With r2SCAN, we obtain for Al2 Eu3 P4 (space group C2/c, #15) an elastic modulus c$_{11}$ of 113 GPa, an elastic modulus c$_{12}$ of 26.2 GPa, an elastic modulus c$_{13}$ of 37.3 GPa, an elastic modulus c$_{22}$ of 139 GPa, an elastic modulus c$_{23}$ of 27.5 GPa and an elastic modulus c$_{33}$ of 92.2 GPa.